First-principles data

## Bi3IrBa [Pmn2_1, #31], 193Ir Mössbauer spectroscopy
r2SCAN+rVV10 results
Ir Mössbauer isomer shift with respect to iridium metal: -0.67 mm/s

## Al8Pd3La3 [C2/m, #12]
DFT (r2SCAN) results
remark: metallic, and in good metals electrons carry most of the heat
Pugh's ratio B/G: 2.06
v_l: 5.11 km s⁻¹
shear wave velocity: 2.77 km s⁻¹
average sound velocity: 3.09 km s⁻¹
Debye temperature: 340 K
lower limit of lattice thermal conductivity: 0.81 W/m·K